Calculated properties

rev-vdW-DF2 run on OH adsorbed on the Ru/Si-terminated (110) facet of RuSi with CsCl-type structure at an Si precoverage of 12.3 per nm², slab area 0.97 × 10⁻¹⁴ cm² per cell finished: shortest bond from adsorbate O to surface Si = 1.85 Å, O-H bond length within the adsorbate = 0.98 Å